Calculated properties

AlCl3* dissociation to AlCl2* + Cl* on the Al/Rh termination of RhAl(110), Cl-precovered at 5.9 nm⁻² (1.01 nm² cell) was studied in harmonic transition-state theory on RPBE//rev-vdW-DF2 (remark: the saddle has no imaginary mode on a rigid slab; the layer rearranges into a higher form than its reference, and a lower one may exist; any barrier to entering the layer is left out; may be too fast, as any rise to the separated fragments isn't counted), where its log10(s$_{r}$) at 300 °C, with s$_{r}$ the reactive sticking coefficient without blocking by the layer equals -13.8. An F atom (in F4W; bonded to W, and to Zn of the surface) of the adsorbed product of the step WF5* → WF4* + F* (earlier: WF6 dissociates at its bond to F) on bare w-ZnO(10$\bar{1}$0) (coverage = 0.75/nm2) was studied in PBEsol ΔSCF on r2SCAN+rVV10 geometries (remark: its lab check passed, but had no case like this; the product may have lower forms; less sure, as electrons probably drifted into a level that the hole pulls down), where its F 1s core ionization energy (relative to the vacuum level of the surface with no adsorbate, calibrated using one experimental peak) equals 690.12 eV. Within harmonic transition-state theory on RPBE//rev-vdW-DF2, the reaction N2H4* → 2 NH2* on Mo(110) precovered with 2.9 (CH3)3CN per nm² (1.75 nm² cell) is found to have a log10 k$_{f}$(200 °C) in s⁻¹ of 9.3, a log10 k$_{f}$(300 °C) in s⁻¹ of 10.0, a log10 k$_{f}$(400 °C) in s⁻¹ of 10.5 and a log10 of the backward rate constant in site⁻¹ s⁻¹ at 300 °C and unit coverages of -15.5. the first transition state in the aqueous cleavage of the Si-C bond of Si(OH)3-C6H5 (a cluster model of a low-k film, as made or after a plasma) by HF (3 further explicit waters, etchant at 1 mol/L, direct path with no adduct; at this point: H transfer) was studied in ωB97M-V/SMD//B3LYP-D4, where its Wiberg bond index of the Si–C bond to the leaving group equals 0.53, its partial charge on the central Si from IAO population analysis equals 1.88 e and its IAO charge on the leaving C equals -0.55 e. Within rev-vdW-DF2, B migration toward the interior of ruthenium at its stepped (10$\bar{1}$5) surface (1.0 B/nm², most stable surface site → most stable subsurface site within the top 2.15 Å) (remark: not checked against measurements; the highest saddle may be that of a move along the surface; the saddle leads to a state with a displaced host atom) is found to have an overall barrier height excluding zero-point energy of 1.80 eV, a ZPE(TS) − ZPE(IS) of -0.02 eV and a rate prefactor ν at 300 °C of 8.8e+12 s⁻¹. An O atom (bonded to 1 In, 1 Ga and 2 Zn; 3.26 Å from the defect) at an O vacancy (charge 0; the missing O was bonded to 3 Ga; nearest metals Ga at 1.2 Å, Ga at 1.7 Å, Ga at 3.0 Å, Zn at 3.1 Å and Ga at 3.5 Å) in amorphous In-Ga-Zn oxide (In:Ga:Zn = 1:4:1) was studied in DFT (r2SCAN) (remark: such values missed their lab check; a learned potential made the glass), where its ¹⁷O quadrupole coupling constant (C_Q) equals 3.90 MHz and its quadrupole asymmetry parameter η equals 0.45. Within r2SCAN+rVV10//rev-vdW-DF2, SiF$_{2}$N(CH$_{3}$)$_{2}$* ⟶ SiFN(CH$_{3}$)$_{2}$* + F* on the Si-terminated ZrSi$_{2}$(021) surface (c < a < b) (remark: the same calculation in rev-vdW-DF2 missed its lab check) is found to have an activation energy (E$_{a}$) relative to the adsorbed reactant state of 1.32 eV. The recoil ejection of SiCl3 from the surface of (111) face of silicon with every top atom singly terminated by hydrogen and a subsequent HCl loading of 5.2 nm⁻² (kick along the outward normal to the group SiCl3 as a whole, which has 1 Si-Si bond to the surface and whose Si lies 1.72 Å below the highest atom, 1.15 nm² cell at 0 K, one trajectory after a recoil of 6.102 eV, the departing fragment being the kicked atoms with any ligands that hung on them, less any that have broken away) was studied in r2SCAN molecular dynamics, where its retarding force on the leaving fragment at 18.39 fs equals 1.37 eV/Å, its retarding force on the leaving fragment at 35.99 fs equals 1.75 eV/Å, its retarding force on the leaving fragment at 55.79 fs equals 1.91 eV/Å, its retarding force on the leaving fragment at 77.79 fs equals 1.96 eV/Å, its retarding force on the leaving fragment at 104.19 fs equals 1.91 eV/Å and its retarding force on the leaving fragment at 137.19 fs equals 1.81 eV/Å.